First-principles data

O2SbSc4Te [#187] was studied in DFT (LDA) (remark: doubtful: it includes the strain energy of another functional's geometry), where its energy of formation equals -2.05 eV per atom.

Within hybrid DFT (HSE06), tantalum disilicide [#63] (remark: without LO-TO splitting) is found to have a top optical phonon of 446 cm⁻¹.